DFT results

Within r2SCAN meta-GGA, Cu substituting for Ti in C15 TiCo2 (1 of 8 replaced) is found to have an electronic density of states near the Fermi level (within about 0.4 eV) of 1.317 states/eV per atom.
Within MS-B86bl, tetragonal Pd3PtZnCd (I4/mmm) (remark: doubtful: it includes the strain energy of another functional's geometry) is found to have a heat of formation of -0.28 eV per atom.
Within r2SCAN meta-GGA, Zn substituting for Cu in V2PdCu (P4/mmm) (1 in 8) is found to have a length of lattice vector a of 3.631 Å, a cell length c of 3.990 Å, an average distance from the dopant site to its 12 nearest neighbors of 2.673 Å and a change in cell volume per atom of 0.469 %.
A sheet of monoclinic HfSeTe (Cm) (1 layer thick) was studied in rVV10, where its heat of formation equals -0.90 eV per atom.